DFT results

With DFT-PBEsol, we obtain for the (010) surface of Pt2GeSi (space group P21/m) (3.6 Å film) a density of states within about 0.2 eV of the Fermi level of 0.632 states/eV per atom.
Calculations on a (001)-oriented surface of Ti₆GaAl₅ (space group #12) (5.9 Å film) with r2SCAN+SOC yield a density of states within about 0.2 eV of the Fermi level of 1.137 states/eV per atom.
With DFT (LDA), we obtain for a (010)-oriented surface of CuIn₂ (space group #12) (7.1 Å film) (remark: doubtful) a density of states within about 0.2 eV of the Fermi level of 0.376 states/eV per atom.
With DFT-PBE, we obtain for a (100)-oriented surface of B31 NiSi (5.1 Å film) a density of states within about 0.2 eV of the Fermi level of 0.735 states/eV per atom.
With DFT-r2SCAN, we obtain for a (0001)-oriented surface of Ag₃Cd (space group #194) (9.6 Å film) (remark: doubtful) a density of states within about 0.2 eV of the Fermi level of 0.307 states/eV per atom.
With DFT-PBEsol, we obtain for a (001) film of Pd (about 14 Å thick) a density of states within about 0.2 eV of the Fermi level of 2.282 states/eV per atom.
Calculations on the (11-20) surface of MoOs (space group P-6m2) (5.5 Å film) with DFT-PBEsol yield a density of states within about 0.2 eV of the Fermi level of 0.931 states/eV per atom.
Calculations on a (101) film of BaCu2As2 (about 8 Å thick (on the ordered crystal's own axes), with Bi for the outermost As) with DFT-r2SCAN yield a density of states within about 0.2 eV of the Fermi level of 0.475 states/eV per atom.
Calculations on a (010)-oriented surface of PtGe₂ (space group #58) (15.5 Å film) with DFT-PBEsol yield a density of states within about 0.2 eV of the Fermi level of 0.442 states/eV per atom.
With RPBE, we obtain for GaAlNAs (space group #156) a density of states within about 0.2 eV of the Fermi level of 0.100 states/eV per atom.
Calculations on a (101)-oriented surface of Ta₂Co (space group #140) (3.9 Å film) with DFT-PBE yield a density of states within about 0.2 eV of the Fermi level of 1.305 states/eV per atom.
With DFT-PBEsol, we obtain for a (101̄1)-oriented surface of Cu₄Al (space group #166) (4.5 Å film) a density of states within about 0.2 eV of the Fermi level of 0.329 states/eV per atom.